| Formula | System | Theory | Remark | Reaction energy with each species adsorbed separately [eV] |
|---|---|---|---|---|
| reaction MoO(acac)2(OH)* + H* → MoO(acac)2* + H2O* on Mo(321) | acac: acetylacetonate | optB88-vdW//rev-vdW-DF2 | this method puts whole depositions too far uphill | 0.95 |